Calculated properties

Within r2SCAN+rVV10+SOC, a Zn_{Pd} center in MgPtPd2 [P4/mmm] (1 in 16) (remark: doubtful: it includes the strain energy of another functional's geometry) is found to have a ΔE_sub of -0.8 eV. Within SOGGA, a (11-20) slab of In3Ga2As2Sb3 [R3m] (8.8 Å film) is found to have an ionization potential (IP) of 4.6 eV. A Zn_{In} center (site 2 of 3) in InGaN2 [Pm] (1 in 6) was studied in r2SCAN meta-GGA, where its lattice constant a equals 5.784 Å, its unit-cell edge length b equals 3.311 Å, its lattice parameter c equals 8.216 Å, its mean dopant–neighbour distance over the 4 closest atoms equals 2.048 Å and its relative change in volume per atom equals -2.350 %. LaPtSi2 [Cmcm] was studied in r2SCAN meta-GGA, where its bulk modulus B equals 124 GPa. A (010) slab of Ca2SnSe4 [Pbam] (5.8 Å film) was studied in HSEsol, where its ionization potential (IP) equals 5.7 eV. Mo2AlC [R3m] was studied in optB88-vdW, where its average DOS within approximately ±0.4 eV of the Fermi level equals 0.602 states/eV per atom. Within r2SCAN+D3(BJ)-ATM, a (11-20) slab of Zr3N [R-3c] (14.0 Å film) is found to have a work function Φ of 3.1 eV. A Pd_{Pt} center (site 2 of 4) in Ca2HfPt7P3 [F222] (1 in 14) was studied in r2SCAN meta-GGA, where its ΔE_sub equals 0.4 eV.